Computed values

## GaZnScHf [F-43m]
DFT (PBEsol) results
B_0: 105 GPa

## TiSeTe [P-3m1]
r2SCAN+D3(BJ) results
mass per unit volume: 5.809 g/cc
mean NN distance: 2.656 Å
lattice parameter a: 3.645 Å
unit-cell edge length c: 12.64 Å
Ti-site bond length averaged over the 6 nearest neighbours: 2.656 Å
observed: TiSeTe (CdI2 type, P-3m1): density 5.79 g/cm³ (X-ray diffraction)